| formula | system | method | length of the shortest bond between central Lu and ligand O [Å] | largest Lu–O separation between centre and ligand [Å] | min ∠O-Lu-O [degrees] | maximum O–Lu–O valence angle [degrees] |
|---|---|---|---|---|---|---|
| gaseous Lu(OH)3⁺ | doublet, cation of: trihydroxolutetium | ωB97X-D3(BJ) | 1.915 | 2.053 | 67 | 119 |